{"formula": "(123)-oriented AlAg2BO4 surface", "sg": "I-4", "case": "top layer O (out of AgO), then O, BO, Al and Ag, from the bulk band edges", "xc": "hybrid DFT (HSE06)", "electron affinity [eV]": 4.90}
{"formula": "La2BiCuS5", "sg": "Pnma", "case": "(101) surface, ending in half a plane of S over S, from the bulk band edges", "xc": "hybrid DFT (HSE06)", "electron affinity [eV]": 4.54}
{"formula": "(001)-oriented Rb3BAs2 surface", "sg": "C2/c", "case": "top layer Rb, then As, from the bulk band edges", "xc": "hybrid DFT (HSE06)", "electron affinity [eV]": 0.43}
{"formula": "(111)-oriented half-Heusler NiTbSb surface", "case": "top layer Sb, then Ni, from the bulk band edges", "xc": "hybrid DFT (HSE06)", "remark": "4f levels left out", "electron affinity [eV]": 4.66}
{"formula": "(100)-oriented Al3GaAs4 surface", "sg": "P-43m", "case": "top layer Ga (out of GaAl), then 2 As, from the bulk band edges", "xc": "DFT (r2SCAN)", "electron affinity [eV]": 3.73}
{"formula": "K3CaHP2O8", "sg": "C2/m", "case": "(100) surface, ending in O over K, from the bulk band edges", "xc": "DFT (r2SCAN)", "electron affinity [eV]": 1.27}
{"formula": "(101)-oriented ZrO2 surface", "sg": "P42/nmc", "case": "top layer O, then O and 2 Zr, from the bulk band edges", "xc": "hybrid DFT (HSE06)", "electron affinity [eV]": 2.48, "experiment": "ZrO2 (phase not stated): electron affinity = 2.07 eV"}
{"formula": "(110)-oriented NaCuSO4F surface", "sg": "C2/c", "case": "top layer O, then Na, from the bulk band edges", "xc": "DFT (r2SCAN)", "electron affinity [eV]": 5.47}
{"formula": "(011)-oriented C10H20CaN2O8S2 surface", "sg": "P-1", "case": "top layer O, then 2 H, from the bulk band edges", "xc": "hybrid DFT (HSE06)", "electron affinity [eV]": 0.97}
{"formula": "BaLa2PdO5", "sg": "P4/mbm", "case": "(101) surface, ending in La over 2 O, from the bulk band edges", "xc": "hybrid DFT (HSE06)", "electron affinity [eV]": 0.35}
{"formula": "(100)-oriented RuK2Cl6 surface", "sg": "C2/m", "case": "top layer Cl, then K, from the bulk band edges", "xc": "r2SCAN+rVV10", "electron affinity [eV]": 5.43}
{"formula": "(100)-oriented CuI2O6 surface", "sg": "P21/m", "case": "top layer O, then I and 4 O, from the bulk band edges", "xc": "hybrid DFT (HSE06)", "electron affinity [eV]": 4.90}
{"formula": "(001)-oriented Sn3Ba4O10 surface", "sg": "I4/mmm", "case": "top layer O, then Ba, from the bulk band edges", "xc": "hybrid DFT (HSE06)", "electron affinity [eV]": 1.67}
{"formula": "(10-13)-oriented InGeS3 surface", "sg": "P-31m", "case": "top layer S, then S, Ge (out of GeS), S (out of GeS), In, S and S, from the bulk band edges", "xc": "hybrid DFT (HSE06)", "electron affinity [eV]": 4.70}
{"formula": "(131)-oriented NiLa4LiO8 surface", "sg": "Cmmm", "case": "top layer a half layer of O, then 2 La, from the bulk band edges", "xc": "r2SCAN+U", "electron affinity [eV]": 3.44}
{"formula": "(001)-oriented Ge7Si25 surface", "sg": "P1", "case": "top layer Ge2Si2, then 4 Si, from the bulk band edges", "xc": "hybrid DFT (HSE06)", "electron affinity [eV]": 3.97}
{"formula": "(110)-oriented C12H12CdN12 surface", "sg": "P-1", "case": "top layer H, then H and N, from the bulk band edges", "xc": "r2SCAN+rVV10", "electron affinity [eV]": 1.86}
{"formula": "(10-11)-oriented Mn2FeC6N6 surface", "sg": "P-31m", "case": "top layer a half layer of N, then C, a half layer of N and MnC, from the bulk band edges", "xc": "DFT (r2SCAN)", "electron affinity [eV]": 5.22}
{"formula": "(010)-oriented alpha-V2Cu2O7 surface", "case": "top layer O, then CuO, from the bulk band edges", "xc": "hybrid DFT (HSE06)", "electron affinity [eV]": 4.52}
{"formula": "(10-10)-oriented CdMg4Te5 surface", "sg": "P3m1", "case": "top layer Mg5Te5, then Mg3Cd2Te5, from the bulk band edges", "xc": "hybrid DFT (HSE06)", "electron affinity [eV]": 3.54}
{"formula": "(110)-oriented GeV2O4F2 surface", "sg": "Pnma", "case": "top layer O, then V, from the bulk band edges", "xc": "r2SCAN+U", "electron affinity [eV]": 4.02}
{"formula": "(001)-oriented Mg4Te3Se surface", "sg": "P-4m2", "case": "top layer a half layer of Mg, then Te, Mg and Se, from the bulk band edges", "xc": "hybrid DFT (HSE06)", "electron affinity [eV]": 4.27}
{"formula": "(103)-oriented Fe2Ca3O5Cl2 surface", "sg": "I4/mmm", "case": "top layer a half layer of Ca, then Cl, from the bulk band edges", "xc": "r2SCAN+U+rVV10", "electron affinity [eV]": 2.75}
{"formula": "LiYbO2", "sg": "I41/amd", "case": "(101) surface, ending in Li2O2 over Yb2O, from the bulk band edges", "xc": "DFT (r2SCAN)", "electron affinity [eV]": 4.35}